DFT results

Crystal	Symmetry	Case	Theory	net magnetic moment μ [μB per atom]
Li2NbOsO6	R3, No. 146	(0001) in-plane biaxial strain of -2.4%	PBE	0.24
MgMnSe2	I41/amd, No. 141	-	HSE06	0.00